DFT results

Crystal, Symmetry, Functional, Remark, Wiedemann–Franz estimate of κ_e at T = 300 K [W/m·K], B/G ratio, Longitudinal sound velocity [km s⁻¹], Transverse acoustic velocity [km s⁻¹], Debye velocity [km s⁻¹], θ_D [K], Minimal lattice thermal conductivity (k_min) [W/m·K]
orthorhombic C2 Cl5 Pr4, Immm, r2SCAN, "metallic, and in good metals electrons carry most of the heat", 4.8, 1.75, 3.86, 2.20, 2.44, 251, 0.55